DFT results

We ran harmonic transition-state theory on r²SCAN+rVV10//rev-vdW-DF2 on the surface reaction CH2CN_ads → CHCN_ads + H_ads on RuAl(110), Al/Ru termination (remark: the same calculation in rev-vdW-DF2 missed its lab check on barriers; the slab's lower magnetic state isn't used) and found that its log10 of the forward rate constant in s⁻¹ (200 °C) is 5.3, its log10 of the forward rate constant in s⁻¹ (300 °C) is 6.6, its log10 of the forward rate constant in s⁻¹ (400 °C) is 7.6 and its log10 of the backward rate constant in s⁻¹ (300 °C, per site at unit coverages) is 6.3.
We ran r2SCAN meta-GGA on an O atom (bonded to 2 In and 2 Zn; 3.47 Å from the defect) at an O vacancy (charge 0; the missing O was bonded to 3 Zn; nearest metals Zn at 1.5 Å, Zn at 1.7 Å, Zn at 1.7 Å, Zn at 2.9 Å and Zn at 3.2 Å) in amorphous indium zinc oxide with an atomic In:Zn ratio of 1:2 (remark: such values missed their lab check; a learned potential made the glass; the sign means little, as η is near 1) and found that its quadrupole coupling C_Q of ¹⁷O is -2.97 MHz and its field-gradient asymmetry η is 0.90.